r2SCAN+U gives triclinic zinc molybdenum fluoride (ZnMo2F8) (P-1, #2) a volume per atom of 14.3 Å^3/atom.
r2SCAN predicts that orthorhombic calcium nickel oxide (CaNiO3) (Cmcm, #63) has a shear modulus of 107 GPa and a Young's modulus E of 267 GPa.